DFT results

When Na₂Se₅ [C2/m] is calculated with GW (G0W0 from HSE06), the theoretical direct band gap is 1.938 eV and the median photon energy hν for optical transitions is 3.821 eV. We ran MS-PBEl on Y4Co4Ga [C2/m] and found that its volume per atom is 19.0 A^3/atom. When Ga2Al3B3N8 [P-6m2] is calculated with HSEsol, the photon energy at which the absorption coefficient reaches 10 μm⁻¹ is 4.318 eV, the spectral reflectance at 589 nm is 11.49 %, the refractive index n (λ = 589 nm) is 2.026, the absorption index k at 589 nm is 0.000, the refractive index n (λ = 193 nm) is 2.466 and the absorption index k at 193 nm is 0.708. When BaSrCo₄P₈ [P4/mmm] (+3% biaxial strain in the (001) plane) is calculated with optB86b-vdW, the N(E) within ~0.4 eV of E_F is 0.563 states/eV per atom and the direction-averaged in-plane stress σ_ip (positive for tension) is 5.593 GPa. When CdMnSi [P4/nmm] is calculated with SevenNet-0 (machine-learned potential) (remark: not the ground state; doubtful: it relaxed to a cell whose proportions differ from the given one's by over 8%), the elastic stiffness constant C11 is 102.4 GPa, the elastic stiffness constant C12 is 33.23 GPa, the elastic stiffness constant C13 is 50.72 GPa, the elastic stiffness constant C33 is 140.6 GPa and the elastic stiffness constant C44 is -72.48 GPa. We ran DFT-LDA on Pb₃GeO [Pm3̄m] (on the lattice of Pb3SiO) and found that its N(E) within ~0.2 eV of E_F is 0.226 states/eV per atom. When Ga₂Sb₂Te₅Se [P1] is calculated with mBJ, the effective mass of electrons is 0.65 m_e. We ran AM05 on NiAl₂S₄ [C2/m] and found that its magnetic moment is 0.00 μ_B/atom.